{"formula": "ordered Hf0.5Zr0.5O2", "sg": "Pc, #7", "case": "nearest-neighbor C_{O}–Y_{Hf} pair, polar orthorhombic phase, Hf and Zr in alternate (001) planes, charge +1, on the O site with 2 Zr at 2.04 to 2.16 Å and 1 Hf at 2.13 Å, atom: C with 2 O at 1.51 Å and 2 Zr at 2.12 to 2.24 Å, part of the defect", "xc": "PBEsol ΔSCF on r²SCAN geometries", "remark": "such values missed their lab check", "C 1s binding energy minus that of carbon substituting for oxygen in charge state -2 [eV]": 4.89}
{"formula": "Si vacancy near the interface of a SiO2 layer on 4H-SiC(1-100)", "case": "at a depth of 5.6 Å in the 4H-SiC from interface 2, site bound to 4 C", "xc": "TASK", "remark": "one site in one model; shallow levels aren't counted; the defect moves or rebonds away from this site", "stable charge state in the p-type limit (E_F at the top of the 4H-SiC valence band) [e]": 2, "thermodynamically stable charge state with the Fermi level at the 4H-SiC CBM [e]": -3}
{"formula": "diffusion of the pair of substitutional P and a vacancy on Rh sites along the Σ3 (111)[1-10] symmetric tilt grain boundary in CsCl-type RhAl", "xc": "DFT (r2SCAN)", "remark": "not checked against measurements", "defect segregation energy with respect to bulk RhAl (negative = bound) [eV]": -2.47}
{"formula": "reaction Co(tmeda)Cl2* → Co(CH3N(CH2)CH2CH2N(CH3)CH3)Cl2* + H* on Si-terminated CoSi2(111) precovered with 5.4 CH3 per nm²", "case": "1.49 nm² cell, tmeda: tetramethylethylenediamine", "xc": "harmonic transition-state theory on optB88-vdW//rev-vdW-DF2", "remark": "the same calculation in rev-vdW-DF2 missed its lab check on clean surfaces' barriers; the surface itself rearranges; any barrier to entering the layer is left out; may be too fast, as any rise to the separated fragments isn't counted", "common logarithm of the reaction probability per surface collision from the gas phase at 300 °C, layer blocking not included": 0.0}
{"formula": "baddeleyite (O2Zr)", "case": "nearest-neighbor Nb_{Zr}–F_{i} pair, charge -2, spin 1, about C1 symmetry, nucleus: Zr with 7 O at 2.08 to 2.25 Å, 3.51 Å from the atom with the most spin", "xc": "PBEsol on HSE06 geometries", "remark": "not checked against measurements", "⁹¹Zr nuclear quadrupole coupling constant (NQCC) [MHz]": -17.6}
{"formula": "the aqueous cleavage of the W-N bond of WO2(OH)-NHWO2OH (a cluster model of the oxidised surface of a nitride of W) by water", "case": "3 further explicit waters, in pure water, hydrolysis", "xc": "r²SCAN-D4/SMD//B3LYP-D4", "remark": "this method missed its lab check; the change with temperature is unreliable; the metal has fewer neighbors than in many solids, so may react far more easily than its film; the metal may hold too few waters; ωB97M-V's barriers on metals are below measured ones; forms with a further bridge, which can be much lower, were left out", "lg(k/s⁻¹) per bond from Eyring theory in pure H2O at 80 °C": 9.4, "lg(k/s⁻¹) per bond from Eyring theory in pure H2O at 160 °C": 10.1}
{"formula": "La-doped wurtzite ZnO with La on 12.5% of cation sites and charge-compensating vacancies on 6.25% of cation sites", "case": "unstressed, one Zn39La6O48 SQS, uniform polarity inversion across the flat-layer hexagonal state", "xc": "r²SCAN+rVV10", "average anion displacement relative to the cations [Å]": 1.287, "path-averaged dynamical charge of the anion [e]": -2.00}
{"formula": "β-Si3N4(10-10) with 4.5 NH2 and 4.5 NH per nm²", "case": "surface N atom (bonded to 2 H and Si, and to In of the adsorbate; donating 2 H bonds to N; 0.1 Å above the adsorbate-free surface's top heavy atom) beside intact adsorbed InMe3, coverage 0.76 per nm²", "xc": "r²SCAN ΔSCF on r²SCAN+rVV10 geometries", "remark": "its lab check passed, but had no case like this", "binding energy E_b of the nitrogen 1s level with respect to the vacuum level of the surface without adsorbates (calibrated to one measured line) [eV]": 402.42, "XPS chemical shift of N 1s from the substrate component [eV]": 1.08, "initial-state component of the N 1s binding energy shift with respect to the substrate line [eV]": 0.60, "final-state relaxation term in BE(N 1s) − BE(substrate N 1s) [eV]": 0.48}
{"formula": "cubic In2O3", "case": "nearest-neighbor Al_{In}–Si_{In} pair, charge +1, C1 symmetry, atom: the defect's Al, with 5 O as neighbours", "xc": "DFT (r2SCAN)", "remark": "the structure may be metastable in r2SCAN; the defect has a further local mode, which wasn't calculated", "Einstein frequency along the stiffest axis (all other atoms fixed) [cm⁻¹]": 439, "single-atom vibrational frequency along the axis of intermediate stiffness with all other atoms frozen [cm⁻¹]": 415, "Einstein wavenumber along the softest principal axis (all other atoms fixed) [cm⁻¹]": 350}
{"formula": "B2Hf", "sg": "P6/mmm, #191", "case": "V_B–N complex, N adjacent to 2 B", "xc": "DFT (r2SCAN)", "energy quantum of the softest of the three localised nitrogen vibrations with the host held fixed [meV]": 29, "second-lowest of the three local vibrational mode energies of N (host atoms fixed) [meV]": 54, "highest vibrational mode energy ħω of N (host atoms fixed) [meV]": 62}
{"formula": "Si(100)-(2×1), with one H on each dimer atom", "case": "reaction Si-H* + Zr(NEtMe)4 → Si-Zr(NEtMe)3* + HNEtMe (ligand exchange on a hydrogen-ended surface), 1.18 nm² cell", "xc": "r²SCAN+rVV10", "remark": "crowded by its periodic images; the saddle covers only part of the step", "saddle-point distance R(H···N) of the bond formed in the reaction [Å]": 1.35, "saddle-point distance R(Zr···Si) of the bond formed in the reaction [Å]": 4.53, "TS bond length of the scissile Si-H bond [Å]": 1.81, "TS bond length of the scissile Zr-N bond [Å]": 2.21, "lower limit on ν_i of the TS imaginary mode [cm⁻¹]": 979}
{"formula": "ZrN/o-ZrO2/ZrN stack in short circuit ((001)-oriented Pca2_1 film, N-terminated (111) electrodes)", "case": "8 cation planes thick, rock-salt ZrN strained to fit the film, single domain, polarization counted from cubic fluorite", "xc": "r²SCAN+rVV10", "remark": "the same calculation in HSE06 missed its lab check; the electrode is strained by up to 6.2%; an electrode reconstructed; an interface reacted", "conduction-band offset from the electrode Fermi level (P away from the interface) [eV]": 2.08, "Φ_n (P pointing toward the interface) [eV]": 1.40, "hole injection barrier at the electrode from which the polarization points away [eV]": 2.39, "hole SBH at the interface on the head side of the polarization vector [eV]": 3.07}
{"formula": "C adatom on Al/Co-terminated CoAl(110) at an initial I coverage of 3.3 nm⁻²", "case": "0.91 nm² surface supercell", "xc": "RPBE//rev-vdW-DF2", "remark": "the same calculation in rev-vdW-DF2 missed its lab check on clean surfaces", "energy of formation from CH4(g) and H2(g) [eV]": 2.04, "change in adsorption energy relative to the clean surface (positive = weaker binding) [eV]": 0.09}
{"formula": "a-In–Ga–Zn–O with cation ratio In:Ga:Zn = 3:2:1", "case": "O atom (bonded to 2 In and 1 Ga; 2.18 Å from the defect) at interstitial H (charge -1; as a hydroxyl; nearest metals Ga at 2.5 Å, In at 2.6 Å, Zn at 2.6 Å, Zn at 3.0 Å and In at 3.1 Å)", "xc": "HSE06 on r²SCAN geometries", "remark": "such values missed their lab check; a learned potential made the glass; it may ionize in a larger cell; metals trap two of the electrons, and in HSE06 such forms are almost never as stable as charge +1; includes a lasting rearrangement of the glass", "C_Q (e²qQ/h) of ¹⁷O [MHz]": 5.02}
{"formula": "unsupported 6-cation-layer (111) slab cleaved from ferroelectric o-ZrO2 (Pca21)", "case": "polar c axis, 1×2 cell, 2 OH⁻ on the P+ face and 2 H⁺ on the P− face, 2 La_Zr + 1 V_O per 92 Å² cell, La in the outermost cation layer of the P+ face", "xc": "r²SCAN+rVV10", "remark": "not checked against measurements", "mean La ECoN": 6.2, "average La bond length [Å]": 2.443, "average Bader charge of La [e]": 2.19, "closest La···La contact distance [Å]": 7.28, "minimum distance between La and the oxygen vacancy [Å]": 3.52, "average change in bond vectors far from the dopants [Å]": 0.00}
{"formula": "AlN", "case": "nearest-neighbor Be_{Al}–Ti_{Al} pair, charge -1, spin 1/2, about Cs symmetry, nucleus: N with 3 Al at 1.87 Å and 1 Ti at 2.14 Å, 2.14 Å from the atom with the most spin", "xc": "PBEsol on HSE06 geometries", "isotropic part of the nitrogen-14 hyperfine tensor [MHz]": -3.45, "dipolar hyperfine coupling T of ¹⁴N (A∥ = A_iso + 2T) [MHz]": 1.10, "¹⁴N nuclear quadrupole coupling constant [MHz]": 0.24, "spin density integrated over the atom's Voronoi cell [electrons]": 0.033}
{"formula": "vacant O site near the boundary between non-crystalline La2O3 and non-crystalline SiO2", "case": "at a depth of 4.6 Å in amorphous SiO2 from interface 2, 2-fold coordinated by Si", "xc": "TASK", "remark": "one site in one model; one charge is only metastable; includes a wider rearrangement of the stack; not converged with the cell's size; the same calculation in HSE06 missed its lab check", "+1/0 CTL referenced to the VBM of amorphous La2O3 [eV]": -0.77}
{"formula": "zircon-type HfO4Si", "case": "nearest-neighbor F_{O}–P_{Si} pair, charge -1, spin 1/2, about C1 symmetry, nucleus: O with 1 Si at 1.66 Å and 2 Hf at 2.11 to 2.12 Å, 2.71 Å from the atom with the most spin", "xc": "PBEsol on HSE06 geometries", "remark": "this charge is never the stable one", "isotropic ¹⁷O HFCC [MHz]": -14.8, "anisotropic ¹⁷O hyperfine coupling constant b (A∥ = a + 2b) [MHz]": -1.76, "e²qQ/h for ¹⁷O [MHz]": -2.20, "spin density integrated over the atom's Voronoi cell [electrons]": 0.013}
{"formula": "Pca2₁ HfO2 with 12.5% Ce on the cation sites", "case": "(001) film, -2% biaxial strain, Hf28Ce4O64 SQS cell, homogeneous polarization switching with polar and spacer layers interchanged", "xc": "r²SCAN+rVV10", "V‡ per cation site [Å3]": 33.17, "computed bandgap energy (at the transition state) [eV]": 2.58}
{"formula": "gaseous MgI2", "case": "name: magnesium diiodide", "xc": "binary-encounter-Bethe (BEB) theory on Hartree-Fock orbitals with an ωB97M-V threshold", "remark": "this method missed its lab check", "maximum total ionisation cross section by electron impact [Å²]": 13.7}
{"formula": "2H-MoS2", "case": "nearest-neighbor C_{S}–Se_{S} pair, 2H polytype, lattice parameters from experiment, C3v defect in the 0 charge state", "xc": "hybrid DFT (HSE06)", "average C–Mo bond length over 3 bonds to the defect C [Å]": 2.010}
{"formula": "the reaction CH3CH2I* → C2H5* + I* on Ru(0001) precovered with 1.3 cod per nm²", "case": "1.59 nm² cell, cod: 1,5-cyclooctadiene", "xc": "optB88-vdW//rev-vdW-DF2", "remark": "the same calculation in rev-vdW-DF2 missed its lab check on clean surfaces' barriers; the clean surface's cell may differ in width; further bonds break past the saddle", "ΔE_a,app (covered − clean), with gas-phase reference states [eV]": 0.19}
{"formula": "an O vacancy near the interface of amorphous HfO2 on amorphous InGaZnO4", "case": "5.6 Å into the amorphous HfO2 from interface 2, total charge +2, reaction: H in the O vacancy + H on a nearby anion → the vacancy + H2", "xc": "hybrid DFT (HSE06)", "remark": "one path at one site in one model; the H2 is bound to the site; the end is hardly a minimum; only one step of a longer route, starting from an intermediate; not checked against measurements", "activation energy for the reverse reaction, E_a,r [eV]": 0.03, "reaction energy [eV]": 0.19}
{"formula": "HCOOH(ads) → CHOH(ads) + O(ads) on Mo(321) at a F precoverage of 10.8 nm⁻²", "case": "1.11 nm² surface supercell", "xc": "rev-vdW-DF2", "remark": "this method missed its lab check on clean surfaces' barriers; any barrier to entering the layer is left out", "apparent activation energy relative to the gas-phase reactant [eV]": -0.34}
{"formula": "gaseous GeFCl3", "case": "name: trichlorofluorogermane", "xc": "binary-encounter-Bethe (BEB) theory on G0W0 levels//ωB97X-D3(BJ)", "remark": "this method missed its lab check", "maximum total ionisation cross section by electron impact [Å²]": 13.1}
{"formula": "Al2MgO4 spinel", "sg": "Fd-3m, #227", "case": "Pt_{Mg}", "xc": "hybrid DFT (HSE06)", "shortest Pt–O separation, defect charge 0 [Å]": 2.03, "distance of the Pt atom from the lattice site, charge 0 [Å]": 0.18, "shortest Pt–O separation, defect charge -1 [Å]": 1.97, "distance of the Pt atom from the lattice site, charge -1 [Å]": 0.53, "shortest Pt–O separation, defect charge -2 [Å]": 1.92, "distance of the Pt atom from the lattice site, charge -2 [Å]": 0.81}
{"formula": "ordered AlSb0.125As0.875", "sg": "F-43m, #216", "case": "Fe_{i}, chemically ordered alloy, growth conditions giving the lowest formation energy, Δμ(Fe) = -0.07 eV with respect to elemental Fe", "xc": "r²SCAN with HSE06 band edges", "remark": "a lower state may be missing; not checked against measurements", "E_f(q = +2, E_F = E_VBM) [eV]": 1.01, "E_f(q = +1, E_F = E_VBM) [eV]": 1.15, "E_f(q = 0, E_F = E_VBM) [eV]": 2.39, "E_f(q = -1, E_F = E_VBM) [eV]": 4.79, "E_f(q = -2, E_F = E_VBM) [eV]": 6.47, "defect formation energy with E_F halfway between the VBM and CBM [eV]": 1.98}
{"formula": "bare monoclinic HfO2(-111)", "case": "F atom (bonded to Cl, and to Hf of the surface; F-Cl 1.85 Å, F-surface Hf 2.29 Å) of intact adsorbed ClF3, coverage 0.76 per nm²", "xc": "HSE06 ΔSCF on r²SCAN+rVV10 geometries", "remark": "its lab check passed, but had no case like this; at best metastable, as a reacted form is lower; less sure, as electrons probably drifted into a level that the hole pulls down", "binding energy E_b of the fluorine 1s level with respect to the vacuum level of the surface without adsorbates (calibrated to one measured line) [eV]": 690.43}
{"formula": "Ir(111) (clean surface)", "case": "N atom (in C8H24N4Ta; bonded to 2 C and Ta; one of 2 alike) of the adsorbed product of the step Ta(NMe2)5 → Ta(NMe2)4* + NMe2*, adsorbate coverage of 0.98 per nm²", "xc": "r²SCAN+rVV10", "remark": "the product may have lower forms", "shortest N–C bond length [Å]": 1.44, "largest bond length d(N–C) [Å]": 1.45, "d(N–Ta) [Å]": 2.02, "height z (z = 0 at the top heavy atom of the adsorbate-free surface) [Å]": 4.1}
{"formula": "amorphous Ga-Zn-O with Ga:Zn = 1:1", "case": "nearest metal to an H on metal at an O vacancy holding one H (charge -1; with two electrons trapped on metals)", "xc": "HSE06 ΔSCF on r²SCAN geometries", "remark": "not checked against measurements; a learned potential made the glass; some sites may ionize in a larger cell; some sites include a lasting rearrangement of the glass", "1σ spread of the Ga 2p core-level binding-energy shift over 11 sites where that atom is Ga [eV]": 0.33}
{"formula": "Ga-doped wurtzite Zn0.67Mg0.33O with Ga on 4.17% of cation sites and charge-compensating vacancies on 2.08% of cation sites", "case": "stress-free, Zn29Mg16Ga2O48 SQS supercell, one configuration", "xc": "DFT (PBEsol)", "remark": "not checked against measurements", "static dielectric tensor component ε_11 = ε_22 at constant strain (3 ∥ c)": 8.04, "c-axis static dielectric constant, strain-clamped": 9.37}
{"formula": "amorphous InGaZnO4 surface model (OH coverage = 6.9 nm⁻²)", "case": "band of the bend of OH bonded to Ga and Hf (the lower in wavenumber of 2 such; one mode per cell) at the reacting site after the step O-H* + HfCl4 → O-HfCl3* + HCl, 1.2 nm² supercell", "xc": "rev-vdW-DF2", "remark": "such values missed their lab check in r2SCAN+rVV10; one small patch, and a learned potential made the glass; the product may have lower forms", "harmonic wavenumber [cm⁻¹]": 538}